DFT results

1. orthorhombic DyNiGa$_2$ (Cmcm, orthorhombic): r²SCAN modulus of rigidity (G) 55 GPa, elastic modulus 141 GPa
2. CdMnTeO6 (P312), (0001) surface: r2SCAN+U E$_{vac}$ − E$_{VBM}$ 6.66 eV
3. trigonal Bi$_3$SeBr$_7$ (P3m1, trigonal): r2SCAN+rVV10 calculated density 5.64 g/cm^3, formation energy ΔE$_{cp}$ relative to the most competing phases 6 meV per atom, atomisation energy per atom 2.64 eV atom⁻¹
4. monoclinic LiTa$_{11}$Si$_{24}$ (C2, monoclinic): PBEsol B$_0$ 185 GPa